Simulation summary

We ran LDA on Zn2GeSiSbP3 (P1, #1) (remark: doubtful: it includes the strain energy of another functional's geometry) and found that its ΔE_f is -0.07 eV/atom. We ran PBEsol on CdZn6Se7 (R3m, #160) and found that its ΔE_f is -0.64 eV/atom. We ran r²SCAN on ScIn2AlN4 (R3m, #160) and found that its ΔE_f is -0.80 eV/atom. We ran PET-OMAD-S (machine-learned potential) on AlInAsSb (R3m) and found that its ΔE_f is -0.18 eV/atom. We ran r²SCAN on Cr2NiAu3Pd2 (Fmmm, #69) and found that its ΔE_f is -0.07 eV/atom. We ran optB88-vdW on InGaAlBAs2N2 (P1) (remark: doubtful: it includes the strain energy of another functional's geometry) and found that its ΔE_f is -0.36 eV/atom. We ran TPSS on Sr4As2HBr (R-3m, #166) and found that its ΔE_f is -1.28 eV/atom. When Ni7Al (I4/mmm, #139) is calculated with PET-OMat-S (machine-learned potential), the ΔE_f is -0.21 eV/atom. We ran PET-MAD-S 1.6 (machine-learned potential) on BaSr3H4N4 (Imm2, #44) and found that its ΔE_f is -0.79 eV/atom. When CsRbZn2P2 (P-3m1, #164) is calculated with PBEsol, the ΔE_f is -0.42 eV/atom. We ran TPSS on Sc4As3Se (Pm-3m, #221) and found that its ΔE_f is -1.57 eV/atom. We ran WC on Sc2AgC (R-3m, #166) (remark: doubtful: it includes the strain energy of another functional's geometry) and found that its ΔE_f is -0.44 eV/atom.